According to HSEsol, a Sb_{Bi} center in NbBiMnO5 [#1] (1-in-4 replacement) has a calculated widest gap in the density of states around EF of 3.834 eV, a calculated E_LUMO − E_HOMO of 3.834 eV, a net μ_spin per cell of 0.000 Bohr magnetons and a maximum site-projected spin moment of 4.375 Bohr magnetons.
According to optB88-vdW, SrYPb6 [Fm-3m] has an E_f of -0.37 eV atom⁻¹.
According to DFT (PBEsol), the (010) surface of Ba2GeO2Te2 [P21/m] (12.8 Å film) has an ionization potential (IP) of 5.05 eV.
At the DFT (PBEsol) level, the Ni3Pt5Co2(100) surface [#12] (8.1 Å thick) shows a surface energy per unit area of 2.59 J/m².
According to r2SCAN+rVV10, a neutral Pt-on-Al antisite (site 3 of 3) in Pt2Ni3Al5 [P4/mmm] (40-atom cell, from the pure elements) (remark: doubtful: it includes the strain energy of another functional's geometry) has a defect formation enthalpy ΔHf of 0.56 eV.
At the hybrid DFT (HSE06) level, the SnPb4STe4(010) surface [#8] (9.1 Å thick) shows a calculated energy band gap of 1.29 eV.
At the PBEsol+DMFT level, VAgSrTe3 [#11] shows a largest screened d-shell local moment in the paramagnetic phase of 2.532 Bohr magnetons and a maximum instantaneous local moment of a d shell of 2.835 Bohr magnetons.
According to vdW-DF3-opt1, an Ir_{Si} center in fluorite-type cobalt disilicide [#225] (1-in-32 replacement) (remark: doubtful) has a substitution energy E_sub of 0.97 eV.
At the DFT-LDA level, the (311) surface of L12 TaIr3 [Pm-3m] (7.0 Å film) shows a calculated energy band gap of 0.00 eV.
According to DFT (PBEsol), a (10-10) thin film of Au5Ta (~13 Å thick ({11-20} of the parent hexagonal lattice)) has a DOS near EF (about ±0.2 eV) of 0.587 states/eV per atom.
At the hybrid DFT (HSE06) level, a Se_{S} center in CrRbS2O8 [#147] (1-in-6 replacement) shows a calculated widest gap in the density of states around EF of 4.885 eV, a calculated E_LUMO − E_HOMO of 4.885 eV, a net μ_spin per cell of 9 Bohr magnetons and a maximum site-projected spin moment of 2.598 Bohr magnetons.
According to mBEEF, As substituting for S (site 1 of 6) in NbWMoS6 [P3m1] (1 in 24) has a DOS near EF (about ±0.4 eV) of 0.260 states/eV per atom.